CuTe2S in Cm
functional: DFT-PBEsol
ΔEf: 0.0 eV per atom

ordered W0.5Mo0.5Rh3 in P-6m2
functional: DFT-r2SCAN
ΔEf: -0.3 eV per atom

AgCuAl6 in P4/mmm
functional: MACE-MPA-0 (machine-learned potential)
ΔEf: 0.0 eV per atom

Zn4Si in I-42m
functional: DFT-PBEsol
ΔEf: 0.3 eV per atom

ordered Zn0.5Hg0.5Se in P3m1
functional: r²SCAN+D3(BJ)
remark: doubtful: it includes the strain energy of another functional's geometry
ΔEf: -0.5 eV per atom

GaAl2BP4 in Pmm2
functional: BEEF-vdW
ΔEf: -0.4 eV per atom

SrMg2InSn in I4mm
functional: DFT (LDA)
ΔEf: -0.5 eV per atom

Sr2Ir2AlSi in P4mm
functional: DFT-HSE06
ΔEf: -0.8 eV per atom

AgCu2GaS4 in I-42m
functional: DFT-r2SCAN
ΔEf: -0.4 eV per atom

InGaAl3As5 in Imm2
functional: DFT (LDA)
ΔEf: -0.4 eV per atom

CsIrS2 in R3m
functional: DFT-PBEsol
ΔEf: -0.7 eV per atom

chalcopyrite AgFeSe2
functional: DFT-r2SCAN
ΔEf: -0.3 eV per atom

HfTiMnPd in P4mm
functional: MACE-MPA-0 (machine-learned potential)
ΔEf: -0.5 eV per atom

MoB3 in R-3m
functional: DFT-HSE06
ΔEf: -0.3 eV per atom

LiBaAlSb2 in I-4m2
functional: MACE-MPA-0 (machine-learned potential)
ΔEf: -0.7 eV per atom

In3Ga4P4As3 in R3m
functional: DFT (LDA)
ΔEf: -0.2 eV per atom

In3Al3P5Sb in P3m1
functional: DFT-r2SCAN
ΔEf: -0.4 eV per atom

Pt2CuSi in P4/mmm
functional: DFT-HSE06
remark: doubtful: it includes the strain energy of another functional's geometry
ΔEf: -0.5 eV per atom

Cd7S5Te2 in R3m
functional: DFT-HSE06
ΔEf: -0.7 eV per atom

ZnAlB4 in Immm
functional: DFT-r2SCAN
ΔEf: 0.1 eV per atom

K2OsO2Cl4 in I4/mmm
functional: DFT-PBEsol
ΔEf: -1.3 eV per atom

ordered Mg0.4Zn0.6Se in I-4m2
functional: TM
remark: doubtful: it includes the strain energy of another functional's geometry
ΔEf: -0.9 eV per atom

Mg2Pb2SSe3 in P3m1
functional: DFT-PBEsol
ΔEf: -0.8 eV per atom

MgGePAs in R3m
functional: PET-OMat-S (machine-learned potential)
ΔEf: -0.2 eV per atom